{"formula": "HfNb2WN4 (hafnium niobium tungsten nitride)", "sg": "Pmm2", "xc": "PBEsol", "lowest optical phonon at the zone centre (negative if imaginary) [cm⁻¹]": 130.0, "electron-phonon coupling constant λ": 0.188, "electrons' mean free path at 300 K [nm]": 11.15}
{"formula": "Hg1 Se2 Te3 Zn4", "sg": "R3m", "case": "uniaxial [11-20] strain of -1.2%", "xc": "Stillinger-Weber (force field)", "lowest optical phonon at the zone centre (negative if imaginary) [cm⁻¹]": 29.26}